{"compound": "MgS", "space_group": "P6₃mc", "system": "biaxial ε∥ = +2.4%, (0001) plane", "method": "HSE06@PBE", "calculated band gap [eV]": 4.30}
{"compound": "Sc₅AlN₆", "space_group": "C2/m", "method": "GGA-PBE", "calculated band gap [eV]": 0.19}
{"compound": "TaNb₂CN₂", "space_group": "C2", "system": "biaxial ε∥ = +1.2%, (100) plane", "method": "LDA", "calculated band gap [eV]": 0.00}
{"compound": "Mn₂SeTe", "space_group": "P3m1", "method": "rev-vdW-DF2", "remark": "not the ground state", "mean Fermi velocity ⟨vF⟩ [10⁵ m/s]": 1.496, "largest atomic spin magnetic moment [μ_B]": 4.343}